Computed values

Formula	Space group	Case	Theory	Remark	Result
MgAgP	P4/nmm, no. 129	-	TPSS	doubtful: it includes the strain energy of another functional's geometry	heat of formation -0.3 eV/atom
SrAsPN₄	Cc, no. 9	-	EV93	-	effective mass of electrons 0.72 m₀
SrNbP2O8	C2/m	-	optB86b-vdW	doubtful: it includes the strain energy of another functional's geometry	heat of formation -2.7 eV/atom
Cu₂Al₂SeS₃	C2, no. 5	-	HSE	-	lowest Γ-point phonon frequency excluding acoustic modes (imaginary reported as negative) 73.22 1/cm
Ba2CoGe	Cm	-	HSEsol	doubtful	highest spin magnetic moment among all atomic sites 2.003 μ_B
LiRuAs	P6̄2m, no. 189	-	MACE-MPA-0 (machine-learned potential)	-	volume 14 Å³/atom
YBiO₄	P2/c, no. 13	-	HSE	-	effective mass of electrons 0.40 m₀
In₃Al₃P₂Sb₄	P3m1, no. 156	external pressure of 3 GPa	HSE	-	volume 28 Å³/atom
Bi₂Se₂ICl	Cm, no. 8	-	rev-vdW-DF2	-	computed E_gap 1.3 eV
Cd₂HfO₄	C2/m, no. 12	(001)-plane biaxial strain: +2.25%	r²SCAN	-	computed E_gap 2.2 eV
In₂B₂P₃Sb	R3m, no. 160	-	PET-OMAD-S (machine-learned potential)	-	volume 20 Å³/atom
KRuF₆	R3̄, no. 148	-	MS2	-	highest spin magnetic moment among all atomic sites 2.143 μ_B
Na2AsPS4	P1	-	r2SCAN+D3(BJ)	-	mean electronic dielectric constant ε∞ 4.864; directionally averaged long-wavelength refractive index 2.205
W₄Rh	R3̄m, no. 166	at the lattice parameters of Nb₄Rh	optB86b-vdW	-	mean density of states in a window of roughly ±0.2 eV centred on EF 1.242 states/eV per atom
Ba₂Au₂In	Immm, no. 71	-	r²SCAN	-	volume 31 Å³/atom
Rb3LiI8	Cm	-	PET-OMAD-S (machine-learned potential)	-	lowest Γ-point phonon frequency excluding acoustic modes (imaginary reported as negative) -106.5 1/cm